We ran AM05 on Ca3Sn2GeTe6 (#1) (remark: doubtful: it includes the strain energy of another functional's geometry) and found that its ΔE_mix vs. Pm CaGeTe2 and Pm CaSnTe2 is 1.199 meV per atom.